{"formula": "Ru interstitial in a-W36Si14N50", "case": "starting positions at the largest voids, after relaxation, mean over sites", "xc": "DFT (r2SCAN)", "remark": "not checked against measurements; a learned potential made the glass; the glass settled further at some sites", "solution energy referenced to bulk Ru [eV]": 0.86}
{"formula": "zeta-diniobium pentoxide", "case": "W_Nb center", "xc": "DFT (r2SCAN)", "Bader charge on W for defect charge state q = +1 [e]": 3.16}